Simulation summary

compound	case	method	remark	result
Zr-site Li in amorphous Ru$_{50}$Zr$_{50}$	averaged over sites	r²SCAN	not checked against measurements; a learned potential made the glass; only 1 site gave a value; sites were chosen for an easy hop of the host's atom	binding energy to a neighbouring Zr vacancy (positive if they attract) -0.07 eV
V on Zr's site in amorphous Ru50Zr50	mean over sites	RPBE on r2SCAN geometries	not checked against measurements; a learned potential made the glass; only 1 site gave a value; sites were chosen for an easy hop of the host's atom	binding energy to a neighbouring Zr vacancy (positive if they attract) -0.20 eV; barrier to hop into a neighbouring Zr vacancy 0.47 eV